Relaxed structures from a DFT study of the aqueous cleavage of the Si-O bond of SiF3-OSi(OH)3 (a cluster model of SiO2) by HF2⁻ with NH4⁺; 3 further explicit waters, its parts already together

They can include metastable forms and fragments. Learned potentials proposed many of the starting structures.

An intermediate (5 F, 14 H, 1 N, 7 O and 2 Si atoms, singlet), relaxed in B3LYP-D4 in a continuum of water:
29
pbc="F F F"
O 0.56 -1.32 -2.124
Si -0.936 -1.31 -1.486
O -1.541 -2.77 -1.902
O -1.887 -0.128 -2.076
O -0.78 -1.137 0.149
Si -1.828 -1.22 1.438
F -0.59 -0.701 2.49
F -1.948 -2.593 2.309
F -2.71 0.077 1.884
F -1.848 2.197 -0.804
F -3.103 -1.741 0.453
N 1.961 -0.74 0.887
O 0.903 1.553 2.265
O 0.421 2.507 -0.206
O 1.92 1.039 -1.979
H 1.081 -0.48 -2.113
H -2.403 -3.002 -1.523
H -1.908 0.746 -1.617
H 0.984 -0.961 0.604
H 1.945 0.153 1.409
H 0.593 2.177 0.716
H 2.557 -0.655 0.057
H 2.324 -1.485 1.492
H 1.036 2.151 3.016
H 0.227 0.902 2.542
H 0.991 1.973 -0.813
H -0.822 2.335 -0.522
H 1.953 1.499 -2.834
H 2.849 0.934 -1.715

An intermediate (5 F, 14 H, 1 N, 7 O and 2 Si atoms, singlet), relaxed in B3LYP-D4 in a continuum of water:
29
pbc="F F F"
O 0.343 3.037 -0.019
Si -0.4 1.656 -0.494
O -2.024 1.676 -0.221
O -0.218 1.533 -2.134
O 0.142 0.366 0.27
Si 1.157 -0.118 1.568
F 1.387 1.498 2.064
F 1.017 -1.743 1.051
F 2.277 -0.608 2.733
F -0.14 -0.32 2.653
F 2.645 -0.936 -1.877
N -2.679 -0.419 1.557
O -0.666 -2.527 -0.926
O 2.645 0.093 0.408
O 0.463 -1.047 -2.756
H 0.839 2.925 0.814
H -2.596 2.3 -0.692
H 0.496 2.04 -2.551
H -1.765 -0.462 2.05
H -2.639 0.363 0.872
H -3.436 -0.262 2.231
H 0.113 -0.126 -2.641
H -2.847 -1.303 1.063
H -1.577 -2.262 -0.723
H -0.132 -2.234 -0.153
H 2.621 -0.338 -0.517
H 3.492 -0.15 0.817
H 1.533 -1.004 -2.349
H -0.049 -1.627 -2.099

An intermediate (5 F, 14 H, 1 N, 7 O and 2 Si atoms, singlet), relaxed in B3LYP-D4 in a continuum of water:
29
pbc="F F F"
O -1.691 0.536 -1.979
Si -1.553 1.057 -0.434
O -1.649 2.701 -0.433
O -2.799 0.397 0.421
O -0.206 0.551 0.271
Si 1.157 1.177 1.102
F 0.474 2.694 1.4
F 2.594 1.579 1.884
F 1.847 1.719 -0.377
F -0.773 -2.813 -0.351
F 0.562 0.546 2.578
N -1.387 -1.429 2.112
O 0.982 0.546 -2.68
O 1.979 -0.527 0.81
O 1.2 -1.78 -1.398
H -0.84 0.557 -2.471
H -1.082 3.117 0.241
H -3.716 0.552 0.15
H -0.622 -0.788 2.395
H -1.049 -2.062 1.369
H -1.726 -1.969 2.914
H 1.381 1.075 -1.952
H -2.147 -0.854 1.707
H 1.475 0.767 -3.485
H 1.1 -1.002 -2.016
H 2.947 -0.525 0.887
H -0.001 -2.394 -0.816
H 1.807 -2.409 -1.82
H 1.738 -1.021 -0.026
